[SevenNet-0 (machine-learned potential)] MgAlNO (Pca2₁, No. 29): shear modulus (Hill average) = 71.19 GPa, Young's modulus (Hill average) = 184.7 GPa, Poisson's ratio (Hill average) = 0.297
[HSE06] RuRhPtAl₃ (Amm2, No. 38), (010) slab, film 4.2 angstroms in thickness: calculated band gap = 0.0 eV
[r2SCAN] rutile VO₂ (P4₂/mnm, No. 136), Sc incorporated on the vanadium sublattice, 1 in every 8 substituted: density of states within about 0.4 eV of the Fermi level = 0.374 states/eV per atom, spin polarisation near the Fermi level = 99.00 %, net spin moment of the cell = 6 μB, largest spin moment on one atom = 1.099 μB
[r2SCAN] FeCoPdNi (P4mm), (110) surface, 3.6 Å film (remark: doubtful: it includes the strain energy of another functional's geometry): surface energy = 2.0 J/m2
[PBEsol] Ti5Cr (Cmmm), (100) surface, 4.5 Å film: work function = 3.9 eV
[OFR2] InAlCl6 (C2) (remark: doubtful): hole mass (harmonic mean over directions) = 2.489 m_e
[r2SCAN] Ti₃In (Pm-3m, No. 221), Au incorporated on the In sublattice, 1 in every 8 substituted: substitution energy = -0.4 eV
[r2SCAN] PdHgRh2O6 (Cmmm), S substituting for O (2-fold site), 1 in 18: density of states within about 0.4 eV of the Fermi level = 0.625 states/eV per atom
[r2SCAN] VAu₂ (Cmcm, No. 63): calculated band gap = 0.0 eV
[vdW-DF-cx] TaNb₆C₃N₄ (Cm, No. 8): density of states within about 0.4 eV of the Fermi level = 0.481 states/eV per atom
[optB88-vdW] NbWS₂Se₂ (Cm, No. 8), P incorporated on the S sublattice (site 3 of 4), 1 in every 8 substituted: density of states within about 0.4 eV of the Fermi level = 0.472 states/eV per atom
[PET-OMat-S+D3(BJ) (machine-learned potential)] Ca2PbBr6 (P-31m): bulk modulus = 27 GPa
[r2SCAN] IrCo₂ (P-6m2, No. 187), (11-20) slab, film 3.9 angstroms in thickness (remark: not the ground state): density of states within about 0.2 eV of the Fermi level = 0.720 states/eV per atom, spin polarisation near the Fermi level = -41.31 %, largest spin moment on one atom = 2.239 μB
[MS1] ordered In₀.₈Ga₀.₂P₀.₄As₀.₆ (P1, No. 1), neutral P-site vacancy (next to 1 Ga and 3 In), supercell size: 30 atoms (remark: doubtful): net spin moment of the cell = 0.499 μB, largest spin moment on one atom = 0.057 μB
[SevenNet-0 (machine-learned potential)] Y₂Cr₂CSi₂ (C2/m, No. 12): volume = 17 Å³/atom
[r2SCAN+rVV10] InS (Pnnm, No. 58), Ga incorporated on the In sublattice, 1 in every 16 substituted: substitution energy = 0.1 eV
[LDA] ordered Mg₀.₂₅Zn₀.₇₅Rh (R-3m, No. 166), (11-20) slab, film 10.6 angstroms in thickness: work function = 4.6 eV
[PBEsol] CeCu₂In (Fm-3m, No. 225), (110) slab, film 9.4 angstroms in thickness: work function = 3.2 eV
[MACE-MPA-0 (machine-learned potential)] SrCa3AgPd3 (Pmm2): bulk modulus = 44 GPa
[LC-ωPBE] Li₃As (P6₃/mmc, No. 194), neutral Li interstitial, supercell size: 24 atoms (remark: doubtful): calculated widest gap near the Fermi level = 1.753 eV, net spin moment of the cell = 0.500 μB, largest spin moment on one atom = 0.015 μB
[LDA] ordered YCu₂Ga₀.₅Al₁.₅ (P-4m2, No. 115): density of states within about 0.4 eV of the Fermi level = 0.492 states/eV per atom
[PBEsol+DMFT] L12 Fe₃Ga, Nb incorporated on the Ga sublattice, 1 in every 8 substituted: largest lasting moment of a d shell in the paramagnet = 1.797 μB, largest instantaneous moment of a d shell = 2.328 μB
[PBEsol] FeAl2 (Fddd), neutral Al vacancy, 48-atom cell (remark: doubtful: the moment doesn't fit the electron count, so bands are partly filled on this k-mesh): net spin moment of the cell = 2.755 μB, largest spin moment on one atom = 0.957 μB
[PBEsol] RbAuS₂ (Cmcm, No. 63): shear modulus (Hill average) = 7.24 GPa, Young's modulus (Hill average) = 19.16 GPa, Poisson's ratio (Hill average) = 0.323, longitudinal speed of sound in a polycrystal = 2.545 km/s, transverse speed of sound in a polycrystal = 1.301 km/s